DFT results

When a 2D form of AsCdISr [R$\bar{3}$m] (1 layer) is calculated with optB88-vdW, the m$_e$* is 0.08 m0.
We ran PET-MAD-S 1.6 (machine-learned potential) on Hf$_3$In$_4$ [P4/mbm] and found that its volume per atom is 23.1 Å³/atom.
When YFeB [P4/nmm] is calculated with PBEsol+SOC, the electronic DOS in a window of about ±0.2 eV centered on the Fermi energy is 0.997 states/eV per atom, the largest on-site spin moment is 0.808 μ_B and the magnitude of the largest atomic orbital magnetic moment is 0.041 μ_B.
We ran DFT-r2SCAN on Al$_2$GeSnSr$_3$ [Imm2] and found that its lattice parameter a is 4.364 Å, its cell length b is 4.935 Å and its lattice parameter c is 19.60 Å.
When Ag at the Mn position (next to 4 Al and 4 Mn) in AlCoMn$_2$ [F$\bar{4}$3m] (25% Ag) is calculated with DFT-PBEsol (remark: doubtful: the moment doesn't fit the electron count, so bands are partly filled on this k-mesh), the total magnetization of the cell is 6.923 μ_B and the largest on-site spin moment is 2.817 μ_B.
When a (100)-oriented Al$_4$CuNiRu$_2$ surface [I4mm] (10.0 Å film) is calculated with DFT-r2SCAN, the E$_{surf}$ is 2.10 J m-2.
We ran AM05 on a neutral F-site vacancy (site 1 of 2) in CaIrO3-type sodium zinc fluoride (30-atom cell) and found that its largest on-site spin moment is 0.222 μ_B.
We ran DFT-HSE06 on As$_3$La$_6$Se$_2$Te [P$\bar{1}$] and found that its electronic DOS in a window of about ±0.4 eV centered on the Fermi energy is 0.329 states/eV per atom.